First-principles data

| Compound | Case | Theory | Remark | Result |
|---|---|---|---|---|
| thermal ALD of CoSi2 on Si-terminated CoSi2(111) using CoCl2 and then SiH3N(CH3)2 | doses: 10 Pa for 2 s then 100 Pa for 10 s, with 5 s purges | a mean-field microkinetic model on r²SCAN+rVV10//rev-vdW-DF2 (worse than guessing on published processes) | this model missed its lab check; growth from the precursor alone may be false; some by-products' volatility is assumed; saturation is unsure, as dense layers rebuild the surface; no growth of CoSi2, with solid C favoured; that may be false, as this functional puts deposition too far uphill; not yet steady | net growth per cycle (GPC) of Co at 200 °C 0.12 atoms/nm²; net growth per cycle (GPC) of Si at 200 °C 0.041 atoms/nm² |
| thermal ALD of CoSi on Co/Si-terminated CoSi(100) using Co(CO)3(NO) and then SiH2Cl2 | doses: 10 Pa for 2 s then 100 Pa for 10 s, with 5 s purges | a mean-field microkinetic model on optB88-vdW//rev-vdW-DF2 (worse than guessing on published processes) | this model missed its lab check; growth from the precursor alone may be false; the model has no sink for the precursor's carbon, so any that stays limits growth; some by-products' volatility is assumed; saturation is unsure, as dense layers rebuild the surface; self-limited growth, off the film's composition, with solid SiO2 favoured; the amount may depend on the film's assumed reach | net growth per cycle (GPC) of Co at 400 °C 27 atoms/nm²; net growth per cycle (GPC) of Si at 400 °C 54 atoms/nm² |